DFT results

At the PBEsol on r²SCAN+rVV10 geometries level, a shorted capacitor of polar (Pca21) Hf0.5Zr0.5O2 (111) between Ru(0001) electrodes (6 cation planes thick, ordered alloy, hcp Ru strained to fit the film, abrupt single-domain model, polarization counted from cubic fluorite, with Ta in place of all the outermost cations and 1/2 O added for each outermost cation at its top interface, polarized toward the top interface) (remark: not checked against measurements; the film became distorted at an interface) shows a shift of the top interface's electron barrier from the stoichiometric interface's of -0.64 eV.
At the PBEsol on r²SCAN+rVV10 geometries level, a shorted metal-ferroelectric-metal structure of Pca2_1 Hf0.5Zr0.5O2(001) with Mo(110) as top and bottom electrodes (8 cation planes thick, ordered alloy, bcc Mo strained to fit the film, abrupt single-domain model, polarization counted from cubic fluorite, with 1/6 O removed for each outermost cation at its top interface, polarized toward the top interface) (remark: not checked against measurements) shows a shift of the top interface's electron barrier from the stoichiometric interface's of 0.09 eV.
At the PBEsol on r²SCAN+rVV10 geometries level, a shorted metal-ferroelectric-metal structure of Pca2_1 Hf0.5Zr0.5O2(001) with W(110) as top and bottom electrodes (8 cation planes thick, ordered alloy, bcc W strained to fit the film, abrupt single-domain model, polarization counted from cubic fluorite, with Nb in place of all the outermost cations and 1/2 O added for each outermost cation at its top interface, polarized away from the top interface) (remark: not checked against measurements) shows a shift of the top interface's electron barrier from the stoichiometric interface's of 0.10 eV.